Simulation summary

TiN (100), bare, tetrakis(dimethylamido)zirconium adsorbed on a full inhibitor layer of acetylacetone (enol) (bound by Hacac → C5H7O2* + ½ H2; 3.4 per nm²), less one molecule per cell,, 1.78 nm² cell, gas at 10 Pa by transition-state theory on rev-vdW-DF2//r²SCAN+rVV10 (remark: not checked against measurements; with estimated vibrations) -> log10 of the fractional coverage of physisorbed or chemisorbed intact molecules in equilibrium with the gas at 250 °C, not counting reactions -11.3
WC (tungsten carbide) (P-6m2), free-standing 1.77 nm thick (10-10) film, 14 atomic layers, unlike faces with the top one C-terminated by PBEsol + non-self-consistent spin-orbit coupling on rescaled r²SCAN geometries (remark: functionals differ widely on its moments) -> g(E_F), electronic density of states per atom at the Fermi level 0.342 states/(eV atom)
thermal ALD of NiSi on Ni/Si-terminated NiSi(111) from Ni(iPr-amd)2, then SiHCl3, then H2, doses: 10 Pa for 2 s then 100 Pa for 10 s then 100 Pa for 10 s, with 5 s purges, iPr-amd: N,N'-diisopropylacetamidinate by a mean-field microkinetic model on RPBE//rev-vdW-DF2 (worse than guessing on published processes) (remark: this model missed its lab check; growth from the precursor alone may be false; the precursor already loosens a ligand as it lands; the model has no sink for the precursor's carbon, so any that stays limits growth; no growth of NiSi; that may be false, as this functional puts deposition too far uphill) -> net GPC (Ni, 400 °C) 0.00 atoms/nm², net GPC (Si, 400 °C) 0.00 atoms/nm²
amorphous In-Ga-Zn-O (In:Ga:Zn = 4:2:3), O atom (bonded to 2 In and 2 Ga; 3.41 Å from the defect) at an O vacancy holding two H (charge 0; as two H on metals; the missing O was bonded to 4 In; nearest metals In at 2.1 Å, In at 2.2 Å, In at 2.6 Å, In at 2.6 Å and In at 3.3 Å) by r²SCAN (remark: not checked against measurements; a learned potential made the glass; with the core hole its sign may differ) -> initial-state O 1s core-level binding energy shift relative to the O average in the defect-free film -0.19 eV, initial-state O 1s core-level binding energy shift relative to the same atom in the defect-free structure -0.04 eV
amorphous Si3N4 with 4.3 NH2 and 4.3 NH per nm², reaction [C4H11N]* + HfCl4 → [C4H11N]·HfCl4* at a full inhibitor layer of butylamine (bound by BuNH2 → C4H11N*; 1.7 per nm²), 1.16 nm² cell by r²SCAN+rVV10 (remark: not checked against measurements; its edge-sharing tetrahedra may be unusually reactive; one patch of a glass that a learned potential made; the reference layer relaxed to a lower form; the separated products may be too high; the slab has a lower form) -> reaction energy from the separated reactants to the separated products 0.70 eV
TiSi2 (titanium disilicide) (Fddd), free-standing 0.64 nm thick (001) film, with a the shortest axis and c the longest, 3 atomic layers, with 5.1 H atoms/nm² adsorbed in an ordered layer on the top face by r²SCAN -> optimized spacing between layers 1 and 2, counted from the top surface 2.171 Å, optimized spacing between layers 2 and 3, counted from the top surface 2.166 Å
the gas-phase ion-pair formation e⁻ + LaCl3(C2H4) → LaCl2(C2H4)⁺ + Cl⁻ + e⁻ by B2GP-PLYP-D3(BJ)//ωB97X-D3(BJ) (remark: not checked against measurements) -> reaction threshold energy from thermochemistry at 0 K 7.43 eV
one N atom replacing one O atom in amorphous In-Ga-Zn oxide (In:Ga:Zn atomic ratio 2:1:2), at an O site originally bonded to Ga at 1.80 Å, Zn at 1.96 Å, In at 2.10 Å, Fermi level at the conduction band minimum, against ½N2 and ½O2 by HSE (remark: a learned potential made the glass; not checked against measurements, and a related check on crystals missed; one site in one model) -> ΔE_f (charge +1) 5.91 eV, ΔE_f (charge -1) 4.20 eV
ordered Ge0.25Si0.75 (P-4m2), Fe atom occupying a Si lattice site, an ordered alloy, on the 2g site with 2 Si + 2 Ge neighbours at a mean 2.38 Å, with the pure elements as reservoirs by rev-vdW-DF2 with HSE06 band edges (remark: not checked against measurements) -> midgap formation energy 2.50 eV, favored charge state for the Fermi level at the gap center 0.00 e
gas-phase dissociative attachment (e + Co(NO) → NO + Co⁻) by PBE0-D3(BJ)//ωB97X-D3(BJ) (remark: not checked against measurements; the double hybrid and the other functionals disagree; a ground state's spin is unsure; lacks the spin-orbit correction) -> reaction threshold energy from thermochemistry at 0 K 0.44 eV
Al(N(CH3)2)F2/Al3Ta(110) (Al-terminated) by rev-vdW-DF2 (remark: this method missed its lab check on binding energies) -> adsorption free energy in the harmonic approximation at 200 °C and 10 Pa -1.32 eV, adsorption free energy in the harmonic approximation at 300 °C and 10 Pa -1.03 eV, adsorption free energy in the harmonic approximation at 400 °C and 10 Pa -0.75 eV
SiBr2N(CH3)2(ads) on Si-terminated MoSi2(112), tetragonal phase by RPBE//rev-vdW-DF2 (remark: the same calculation in rev-vdW-DF2 missed its lab check) -> formation energy w.r.t. CH4(g), NH3(g), SiH4(g), HBr(g) and H2(g) 0.21 eV
monolayer MoS2 with 5.7 S per nm² replaced by Cl, reaction S(surface) + 1/2 Cl2(g) → Cl(surface) + 1/2 S2(g), 1.40 nm² cell by HSE06//r²SCAN+rVV10 (remark: not checked against measurements; a rebuilt layer, which a real surface needn't reach) -> mean differential reaction energy over the range from zero to this coverage 1.51 eV
the reaction N2H4* + F* → NH2NH* + HF* on Mo/N-terminated β-Mo2N(001) by optB88-vdW//rev-vdW-DF2 (remark: not checked against measurements) -> reaction energy at infinite separation of the adsorbed species 0.82 eV
gaseous Ir(acac)(CO)2, name: (acetylacetonato)dicarbonyliridium by binary-encounter-Bethe (BEB) theory on Hartree-Fock orbitals with an ωB97M-V threshold (remark: not checked against measurements; Hartree-Fock's electronic state may differ from DFT's) -> σ_ion (total, electron impact, 10 eV) 0.380 Å², σ_ion (total, electron impact, 12 eV) 1.26 Å², σ_ion (total, electron impact, 15 eV) 2.96 Å², σ_ion (total, electron impact, 20 eV) 7.08 Å², σ_ion (total, electron impact, 30 eV) 14.6 Å², σ_ion (total, electron impact, 50 eV) 21.6 Å²
gaseous Co(CO)2, name: dicarbonylcobalt by r²SCAN-D4//ωB97X-D3(BJ) (remark: not checked against measurements; the double hybrid and the other functionals disagree) -> vertical first electron affinity 0.83 eV